r²SCAN+rVV10 predicts that a T-phase (P42/nmc) ZrO2 (101) film with 8 layers of metal ions and vacuum on both sides (indexed on a 3.6 × 3.6 × 5.2 Å cell, with 4 H2O taken up on each face per 45 Å² cell) (remark: not checked against measurements) has a cation Bader charge averaged over cation layer 1 on both sides (layer 1 = outermost) of 2.69 e, a cation Bader charge averaged over cation layer 2 on both sides (layer 1 = outermost) of 2.69 e, a cation Bader charge averaged over cation layer 3 on both sides (layer 1 = outermost) of 2.69 e and a cation Bader charge averaged over cation layer 4 on both sides (layer 1 = outermost) of 2.69 e.